| Crystal | Case | Functional | Remark | Oxygen-17 quadrupolar coupling C_Q [MHz] | EFG tensor asymmetry |
|---|---|---|---|---|---|
| a-InGaZnO4 (low density, 5.24 g/cc) | O atom (bonded to 1 In, 1 Ga and 1 Zn; 2.97 Å from the defect) at an O vacancy holding two H (charge 0; as two H on metals; the missing O was bonded to 2 In and 2 Zn; nearest metals Zn at 2.1 Å, In at 2.2 Å, Zn at 2.6 Å, In at 3.2 Å and Ga at 3.4 Å) | r2SCAN | such values missed their lab check; a learned potential made the glass; includes a lasting rearrangement of the glass | 5.74 | 0.12 |